DFT results

Crystal	Symmetry	Theory	Result
ordered Mg0.5Zn2.5Ag2	P4/mmm, #123	r²SCAN	unscreened Drude plasma energy 7.91 eV; minimum unscreened ħω_p over polarizations 7.72 eV; energy of the lowest plasmon mode 10.64 eV; −ε_1/ε_2 at 633 nm 1.0; fraction of incident sunlight absorbed by an opaque specimen 20 %; T_vis of a 10 nm film 22 %
Y2FeRh2Ir2B4	Fmmm, #69	r²SCAN	unscreened Drude plasma energy 2.84 eV; minimum unscreened ħω_p over polarizations 2.69 eV; energy of the lowest plasmon mode 17.81 eV; fraction of incident sunlight absorbed by an opaque specimen 47 %; T_vis of a 10 nm film 19 %; energy width ΔE of the hyperbolic window 0.00 eV
Ta3In	P4/mmm, #123	r²SCAN	unscreened Drude plasma energy 3.93 eV; minimum unscreened ħω_p over polarizations 3.12 eV; energy of the lowest plasmon mode 19.98 eV; fraction of incident sunlight absorbed by an opaque specimen 44 %; T_vis of a 10 nm film 22 %; energy width ΔE of the hyperbolic window 0.00 eV
BaRu4Sn6	I-42m	r²SCAN	unscreened Drude plasma energy 1.23 eV; minimum unscreened ħω_p over polarizations 1.07 eV; energy of the lowest plasmon mode 13.05 eV; fraction of incident sunlight absorbed by an opaque specimen 53 %; T_vis of a 10 nm film 22 %; energy width ΔE of the hyperbolic window 0.00 eV